Computed values

Cu₂Zn [Cmmm]
functional: DFT (r2SCAN)
width of the energy range where the principal components of Re ε differ in sign: 0.00 eV
mean imaginary part of the interband dielectric function from 800 to 2500 nm: 15

magnesium molybdate (MgMoO₄) [Cmcm]
functional: r²SCAN shifted to the HSE06 gap
E_onset (direct absorption, α = 1/μm): 5.50 eV
calculated absorption onset relative to the band gap: 0.07 eV
E_onset (direct absorption, α = 10/μm): 5.73 eV
α_dir(589 nm): 0.00 per μm
maximum theoretical PV efficiency for a 0.5-micrometer-thick absorber (direct absorption only): 0.0 %

LiAcOTe [P4/nmm]
functional: DFT (r2SCAN)
in-plane (ab) hole effective mass: 0.48 m0
hole effective mass along [001]: 2.1 m0

Cs₂PaI₅Cl [I4mm]
functional: r²SCAN+rVV10
Cs 5p orbital occupancy per atom: 6.0
mean energy of the filled cesium 5p states measured from the valence band edge: -8.97 eV
Pa 6d orbital occupancy per atom: 2.4
Pa 5f orbital occupancy per atom: 1.9
mean energy of the filled protactinium 5f states measured from the valence band edge: -1.04 eV
I 5p orbital occupancy per atom: 5.3

Hf₂Zr₄In₃N₃ [C2/c]
functional: DFT (r2SCAN)
shortest Hf–N bond length: 2.23 Å
shortest Zr–N bond length: 2.28 Å
shortest Hf–In bond length: 3.10 Å

MgZnGeO₄ [P4₁22]
functional: hybrid DFT (HSE06)
calculated band-gap energy: 4.73 eV

Ta3Pt4 [I4/mmm]
functional: DFT (r2SCAN)
shortest Ta–Pt bond length: 2.70 Å
nearest-neighbour Pt–Pt distance: 2.74 Å

RbTlCuBr₄ [P2₁]
functional: r²SCAN+U+rVV10
average Bader volume of Rb: 27.4 Å³
average Bader volume of Tl: 32.5 Å³
average Bader volume of Cu: 14.0 Å³
average Bader volume of Br: 36.4 Å³

Mg₂MnPt₃ [Cmmm]
functional: DFT (r2SCAN)
average QTAIM charge of Mg: 1.62 e
average QTAIM charge of Mn: 0.97 e
average QTAIM charge of Pt: -1.41 e

Rb₃Rh₂IrSe₆ [C2/m]
functional: hybrid DFT (HSE06)
calculated band-gap energy: 1.75 eV

ordered Rb₀.₅K₀.₅ClF [I4mm]
functional: DFT (r2SCAN)
V/N: 23.4 Å³ per atom

Cs₂LiPS₄ [Fddd]
functional: r²SCAN+rVV10
m*_DOS (electrons): 0.94 m0
conduction band effective density of states Nc at 300 K: 2.3e+19 cm⁻³
spacing of the two lowest CBs: 0.21 eV
effective hole mass: 2.6 m0
DOS effective mass m*_DOS (holes): 3.4 m0
Nv at 300 K: 1.6e+20 cm⁻³

calciborite (calcium metaborate) [Pccn]
functional: r²SCAN shifted to the HSE06 gap
static refractive index n(0): 1.64
optical dielectric constant: 2.69
n at 589 nm: 1.65
birefringence Δn at long wavelengths: 0.056
birefringence at 589 nm: 0.058
Abbe no.: 80

Ti₂VW [F-43m]
functional: DFT (r2SCAN)
ωp: 5.79 eV
root-mean-square Fermi velocity: 4.10 ×10⁵ m/s
resistivity–mean free path product (ρλ): 6.50 ×10⁻¹⁶ Ω m²
transport spin polarization Pt: 24 %

Dy₅Mg₂₄ [I-43m]
functional: DFT (r2SCAN)
position of the reflectivity dip: 500 nm
minimum reflectance of the dip: 66 %

ScCu₃Zn₂ [P6₃/mmc]
functional: DFT (r2SCAN)
shortest Cu–Zn bond length: 2.46 Å
shortest Sc–Cu bond length: 2.74 Å